{"formula": "tetragonal TiSb2 (titanium diantimonide)", "sg": "I4/mcm", "case": "neutral vacancy on the antimony sublattice, 24-atom simulation cell", "xc": "LDA", "density of states within about 0.4 eV of the Fermi energy [states/eV per atom]": 0.631}